Computed values

KSmPdO3 (space group C2/m), (100) surface, 6.3 Å film | r2SCAN meta-GGA (remark: doubtful: the cell isn't fully relaxed) | electron affinity 2.80 eV
AgCrP₂S₆ (space group P2/c, No. 13), two-dimensional structure, number of layers: 1 | rVV10 (remark: not the ground state) | electron affinity 5.18 eV
CaPb2Te3 (space group P-3m1), (11-20) surface, 11.3 Å film | DFT-LDA | electron affinity 4.06 eV
2H-YCuO₂(112̄0) surface (space group P6₃/mmc, No. 194), film thickness 8.8 Å | HISS | electron affinity 1.28 eV
vacancy-ordered double perovskite Cs2HfBr6 (space group Fm-3m), (111) surface, 6.2 Å film | rMS-RPBEl | electron affinity 2.56 eV
Y₂LuScO₆(010) surface (space group P2₁/c, No. 14), film thickness 5.5 Å | DFT (PBEsol) | electron affinity 2.47 eV
K2TlBr3 (space group Immm), (010) surface, 16.3 Å film | SCAN | electron affinity 1.82 eV
SrO₂(100) surface (space group Immm, No. 71), film thickness 10.5 Å | HISS | electron affinity 0.74 eV
NiS₂, two-dimensional structure | r2SCAN meta-GGA | electron affinity 4.39 eV
MoZnInF₆(112̄0) surface (space group P312, No. 149), film thickness 8.2 Å | DFT-LDA | electron affinity 3.74 eV
ZnBi2O4 (space group C2/m), (010) surface, 5.1 Å film | DFT (PBEsol) | electron affinity 3.28 eV
HfSn₂S₃Se₃, lead incorporated on the tin sublattice (Pb(Sn)) (next to 4 S and 2 Se) in a sheet, 25% Pb doping | r2SCAN+rVV10 | electron affinity 5.97 eV